When the initial uptake of HfI4 with no inhibitor on amorphous Si3N4 with 4.3 NH2 and 4.3 NH per nm² versus amorphous SiO2 with 4.1 OH per nm² (precursor at 10 Pa) is calculated with transition-state theory on optB88-vdW//r2SCAN+rVV10 (no better than guessing on published processes) (remark: r2SCAN+rVV10 missed its lab check on sticking probabilities; first steps on ideal surfaces, not a film's selectivity; one patch of a glass that a learned potential made; the reference surface relaxed to a lower form; the slab has a lower form; this approach missed its lab check on selectivity; uptake on Si3N4 may be too high), the log10 of the uptake selectivity for Si3N4 over SiO2 (ratio of rates) at 150 °C is 0.0, the log10 of the uptake selectivity for Si3N4 over SiO2 (ratio of rates) at 250 °C is 0.0 and the log10 of the uptake selectivity for Si3N4 over SiO2 (ratio of rates) at 350 °C is 0.0.